Task: estimate the DFT (r2SCAN) result for a neutral Zr-on-In antisite defect (ZrIn) in hexagonal Zr<sub>4</sub>InC<sub>2</sub>S in P-6m2 (32-atom cell).
Answer: DOS near E<sub>F</sub> (about ±0.4 eV) 0.398 states/eV per atom

Q: What does DFT (r2SCAN) give for triclinic TaNb<sub>3</sub>Mo (100) in P-1 (10.3 Å film)?
A: The DOS near E<sub>F</sub> (about ±0.2 eV) is 0.989 states/eV per atom.

Task: estimate the optB88-vdW result for monoclinic Cr<sub>2</sub>AsPS<sub>8</sub> in Cm (remark: doubtful: it includes the strain energy of another functional's geometry).
Answer: alloy formation enthalpy from the C2/m parent compounds CrPS<sub>4</sub> and CrAsS<sub>4</sub> 3.896 meV atom⁻¹

Q: What does DFT (r2SCAN) give for Sc5SnTe5 in C2/m?
A: The volume is 27.6 Å3/atom.

Q: What does DFT (r2SCAN) give for a neutral Y vacancy in La2YLu3O9 in P3m1 (60-atom cell)?
A: The mean outward displacement of first-shell atoms from the defect site is 0.051 Å and the maximum host-atom displacement is 0.288 Å.

Task: estimate the SOGGA result for monoclinic Cu<sub>2</sub>CdSiSe<sub>3</sub>Te (010) in Cm (4.1 Å film).
Answer: electron affinity 3.97 eV

Q: What does DFT (r2SCAN) give for hexagonal vanadium disilicide?
A: The DOS near E<sub>F</sub> (about ±0.2 eV) is 0.545 states/eV per atom.

Q: What does DFT (LDA) give for tetragonal LaMn<sub>2</sub>Al<sub>2</sub>C in P4/mmm?
A: The DOS near E<sub>F</sub> (about ±0.4 eV) is 0.654 states/eV per atom, the spin polarisation of the electronic states near the Fermi level is -13.94 % and the largest local spin magnetic moment μ<sub>spin</sub> is 1.043 Bohr magnetons.

Q: What does r2SCAN+rVV10 give for Co substituting for vanadium (Co<sub>V</sub>) in L10 VRh (1 in 16)?
A: The spin polarisation of the electronic states near the Fermi level is 2.59 % and the largest local spin magnetic moment μ<sub>spin</sub> is 1.649 Bohr magnetons.

Q: What does DFT (r2SCAN) give for a neutral Si vacancy (8-fold site) in Ca2ScPt4Si3 in C222 (30-atom cell)?
A: The DOS near E<sub>F</sub> (about ±0.4 eV) is 0.534 states/eV per atom.

Task: estimate the MEAM (force field) result for Fe2Al in P-3m1 (remark: without LO-TO splitting).
Answer: highest phonon wavenumber at q = 0 (without LO–TO splitting) 367 cm-1

Task: estimate the r2SCAN+SOC result for the (100) face of tetragonal barium aluminum sulfide (BaAl<sub>2</sub>S<sub>4</sub>) in P4/nbm (15.3 Å film).
Answer: electron affinity 2.51 eV

Q: What does DFT (PBEsol) give for a (110) film of Co<sub>2</sub>Pt<sub>2</sub>NiAl (about 8 Å thick, with Cu for the outermost Al)?
A: The DOS near E<sub>F</sub> (about ±0.2 eV) is 1.254 states/eV per atom, the spin polarisation of the electronic states near the Fermi level is -50.27 % and the largest local spin magnetic moment μ<sub>spin</sub> is 2.013 Bohr magnetons.

Task: estimate the EV93 result for monoclinic SrSnS<sub>2</sub> (010) in P2<sub>1</sub>/m (4.1 Å film).
Answer: electron affinity 2.15 eV

Q: What does hybrid DFT (HSE06) give for monoclinic Cs<sub>3</sub>Ca<sub>3</sub>SeI<sub>8</sub> in Cm (far pair) (remark: doubtful: the reference from which the result counts may be unsound)?
A: The pair interaction energy E<sub>int</sub> (negative values indicate attraction) is -0.042 eV.

Q: What does DFT (PBEsol) give for Ga substituting for Au (GaAu) (6-fold site) in monoclinic Au<sub>3</sub>Sb<sub>2</sub> in P2<sub>1</sub>/c (1 in 18)?
A: The substitutional energy is -0.32 eV.

Q: What does r2SCAN0 give for Cl substituting for S (ClS) (site 3 of 4) in orthorhombic CuPbAsS<sub>3</sub> in Pmn2<sub>1</sub> (1 in 12)?
A: The calculated largest spacing between adjacent energy levels near the Fermi level is 2.134 eV, the calculated HOMO-LUMO gap is 2.134 eV, the total spin magnetic moment of the cell is 1 Bohr magnetons and the largest local spin magnetic moment μ<sub>spin</sub> is 0.373 Bohr magnetons.
In experiments on undoped CuPbAsS3 (Pmn21), the band gap is 1.33 eV (295 K).

Task: estimate the HSE06+D3(BJ) result for As substituting for Se (AsSe) (site 3 of 3) in hexagonal ordered WSe<sub>1.5</sub>Te<sub>0.5</sub> in P-6m2 (1 in 18).
Answer: calculated HOMO-LUMO gap 0.000 eV

Q: What does DFT (PBEsol) give for a neutral W-on-Nb antisite defect (WNb) in trigonal NbW<sub>2</sub> in P-3m1 (36-atom cell)?
A: The DOS near E<sub>F</sub> (about ±0.4 eV) is 0.462 states/eV per atom.

Q: What does DFT (LDA) give for monoclinic Mg<sub>2</sub>Zn<sub>4</sub>S<sub>5</sub>Te in Cm (remark: doubtful: it includes the strain energy of another functional's geometry)?
A: The formation energy from the elements is -0.93 eV per atom.

Q: What does DFT (r2SCAN) give for tetragonal Ti<sub>2</sub>TaFe (110) in P4/mmm (6.3 Å film)?
A: The WF is 4.26 eV.

Task: estimate the DFT (PBEsol) result for Pb substituting for Al in In3AlPAs3 in Pm (1 in 4) (remark: doubtful).
Answer: substitutional energy 1.48 eV

Task: estimate the DFT (PBEsol) result for Zr substituting for Ta in TaIrSi in Pnma (1 in 8).
Answer: DOS near E<sub>F</sub> (about ±0.4 eV) 0.355 states/eV per atom

Q: What does WC give for N substituting for O (NO) (next to 1 Ti) in monoclinic potassium dititanate (K<sub>2</sub>Ti<sub>2</sub>O<sub>5</sub>) in C2/m (1 in 20)?
A: The total spin magnetic moment of the cell is 1 Bohr magnetons and the largest local spin magnetic moment μ<sub>spin</sub> is 0.739 Bohr magnetons.